The (110) surface of Pd8AuSn2 [C2/m] (7.8 Å film) was studied in LDA, where its mean density of states in a window of roughly ±0.2 eV centred on E_F equals 0.484 states/eV per atom.
Within HISS, LaY4Al2 [R-3m] is found to have a mean density of states in a window of roughly ±0.2 eV centred on E_F of 0.645 states/eV per atom.